Computed values

Calculations on the 121Sb Mössbauer spectrum of Ba11Sb10 (space group Immm) with r2SCAN+rVV10 yield a mean isomer shift against InSb of 0.40 mm/s.
Calculations on the 121Sb Mössbauer spectrum of Ca3Rh2Sb3 (space group Cmcm) with r2SCAN yield a mean isomer shift against InSb of 1.24 mm/s.
With r2SCAN+rVV10, we obtain for the 121Sb Mössbauer spectrum of Ba11GaSb9 (space group Iba2) a mean isomer shift against InSb of 0.68 mm/s.
With r2SCAN, we obtain for the 121Sb Mössbauer spectrum of Sr2Rh4ZnSb3 (space group P-4m2) a mean isomer shift against InSb of 1.84 mm/s.
With r2SCAN+rVV10, we obtain for the 121Sb Mössbauer spectrum of Y8BiSb5 (space group I-4) a mean isomer shift against InSb of 1.69 mm/s.
With r2SCAN, we obtain for the 121Sb Mössbauer spectrum of Ba2RhPd3Sb4 (space group P-4m2) a mean isomer shift against InSb of 0.27 mm/s.
With r2SCAN+rVV10, we obtain for the 121Sb Mössbauer spectrum of SrSb2S4 (space group Cc) a mean isomer shift against InSb of -6.35 mm/s.
Calculations on the 121Sb Mössbauer spectrum of Pt4SnSb3 (space group Pmm2) with r2SCAN yield a mean isomer shift against InSb of -0.46 mm/s.
Calculations on the 121Sb Mössbauer spectrum of Sr2MnRh4Sb3 (space group P-4m2) with r2SCAN yield a mean isomer shift against InSb of 1.93 mm/s.
With r2SCAN, we obtain for the 121Sb Mössbauer spectrum of Pd4SnSb3 (space group Imm2) a mean isomer shift against InSb of -0.31 mm/s.
With r2SCAN, we obtain for the 121Sb Mössbauer spectrum of V2Au3Sb4 (space group P6_3/mmc) a mean isomer shift against InSb of -0.81 mm/s.
Calculations on the 121Sb Mössbauer spectrum of Li3Sr2HgSb4 (space group P-4m2) with r2SCAN+rVV10 yield a mean isomer shift against InSb of 0.04 mm/s.
Calculations on the 121Sb Mössbauer spectrum of PdAgSb6 (space group C2/m) with r2SCAN+rVV10 yield a mean isomer shift against InSb of -1.88 mm/s.
Calculations on the 121Sb Mössbauer spectrum of InSb2Se4Cl (space group C2/m) with r2SCAN+rVV10 yield a mean isomer shift against InSb of -6.10 mm/s.
With r2SCAN, we obtain for the 121Sb Mössbauer spectrum of Sr2NiPd4Sb3 (space group P-4m2) a mean isomer shift against InSb of 1.41 mm/s.
With r2SCAN, we obtain for the 121Sb Mössbauer spectrum of diantimony tetroxide (space group Pnna) a mean isomer shift against InSb of 1.02 mm/s.
With r2SCAN+rVV10, we obtain for the 121Sb Mössbauer spectrum of Ra3Mg2Sb4 (space group C2/m) a mean isomer shift against InSb of 0.84 mm/s.
Calculations on the 121Sb Mössbauer spectrum of CaSb3F15 (space group P2_12_12_1) with r2SCAN yield a mean isomer shift against InSb of 4.81 mm/s.
With r2SCAN+rVV10, we obtain for the 121Sb Mössbauer spectrum of K4Ba2GeSb4 (space group Cc) a mean isomer shift against InSb of 0.61 mm/s.
Calculations on the 121Sb Mössbauer spectrum of Ca5Sn2Sb6 (space group Pbam) with r2SCAN+rVV10 yield a mean isomer shift against InSb of 0.11 mm/s.
Calculations on the 121Sb Mössbauer spectrum of ordered Zr0.75Ti0.25Sb (space group R3) with r2SCAN yield a mean isomer shift against InSb of 0.87 mm/s.
With r2SCAN, we obtain for the 121Sb Mössbauer spectrum of ScNbIr2Sb2 (space group Pmn2_1) a mean isomer shift against InSb of 2.65 mm/s.
Calculations on the 121Sb Mössbauer spectrum of Sr3Pd4Sb4 (space group Pmmm) with r2SCAN+rVV10 yield a mean isomer shift against InSb of 1.31 mm/s.
With r2SCAN+rVV10, we obtain for the 121Sb Mössbauer spectrum of InSb3S6 (space group P2_1/m) a mean isomer shift against InSb of -6.21 mm/s.
Calculations on the 121Sb Mössbauer spectrum of FeSb4O12 (space group P1) with r2SCAN yield a mean isomer shift against InSb of 8.30 mm/s.
Calculations on the 121Sb Mössbauer spectrum of Sm2Mn3Sb4S12 (space group P-1) with r2SCAN yield a mean isomer shift against InSb of -6.47 mm/s.
With r2SCAN+rVV10, we obtain for the 121Sb Mössbauer spectrum of LaCuSb2 (space group P4/nmm) a mean isomer shift against InSb of 0.18 mm/s.
With r2SCAN, we obtain for the 121Sb Mössbauer spectrum of MoSb2S (space group C2/m) a mean isomer shift against InSb of -1.66 mm/s.
Calculations on the 121Sb Mössbauer spectrum of La2Ni3Sb4 (space group P-4m2) with r2SCAN yield a mean isomer shift against InSb of 1.10 mm/s.
With r2SCAN+rVV10, we obtain for the 121Sb Mössbauer spectrum of Ca3Mg2Sb4 (space group C2/m) a mean isomer shift against InSb of 0.90 mm/s.
Calculations on the 121Sb Mössbauer spectrum of SbSCl9 (space group R-3m) with r2SCAN+rVV10 yield a mean isomer shift against InSb of 4.67 mm/s.
Calculations on the 121Sb Mössbauer spectrum of La4Sb2PTe (space group P2/m) with r2SCAN+rVV10 yield a mean isomer shift against InSb of 1.09 mm/s.